DFT results

| crystal | case | functional | remark | stable charge across the gap of Ge [e] |
|---|---|---|---|---|
| regular germanium-germanium bond near the interface of GeO2 with (001) germanium (structural model 2) | 0.3 Å into the Ge from interface 1, at a site bonded to 3 Ge + 1 O | DFT-r2SCAN | one site in one model; shallow levels aren't counted | 0.00 |
| oxygen vacancy near the Al2O3/Ge(001) interface | 6.0 Å into the amorphous Al2O3 from interface 2, the lower (001) face of Ge against Al2O3, at a site bonded to 3 Al | TASK | one site in one model; shallow levels aren't counted; includes a wider rearrangement of the stack; a lower structure may be missing | 2 |